Ga2Al (P4/mmm), (001) surface, 18.4 Å film by LDA (VWN) -> density of states within about 0.2 eV of the Fermi level 0.351 states/eV per atom